DFT results

| Crystal | Space group | System | Theory | Remark | Result |
|---|---|---|---|---|---|
| Ti3W2B4C4 | R-3m | - | GGA-PBEsol | - | calculated bandgap energy 0.00 eV |
| Mg3HgTe4 | P-43m | - | r2SCAN+rVV10 | - | mass density 4.83 g/cm^3; energy above the convex hull of competing phases 10 meV atom⁻¹; cohesive energy 2.83 eV atom⁻¹ |
| Na2Fe3O6 | P-1 | - | r2SCAN+U+rVV10 | - | highest magnetic moment on any atom 3.96 μB; μ_0M_s 0.00 T; energetic preference for ferromagnetism over the lowest-lying alternative ordering -33.3 meV per magnetic atom |
| Cd2SnGeN4 | Pc | (110) surface | r2SCAN+rVV10 | may be polar | surface energy γ 1.74 J/m² |